Computed values

crystal & case & theory & remark & isotropic part of the ²⁹Si hyperfine tensor [MHz] & anisotropic HF interaction constant b for ²⁹Si (defined by A∥ = a + 2b) [MHz] \\
\hline
Si-I & interstitial B atom, charge 0, spin 1/2, about Cs symmetry, nucleus: Si with 4 Si at 2.32 to 2.38 Å, 4.58 Å from the atom with the most spin & DD-PBE0 on HSE06 geometries & this charge is never the stable one; rough, as it's sensitive to the k-mesh; the isotropic part lacks core polarization & -2.60 & -3.00 \\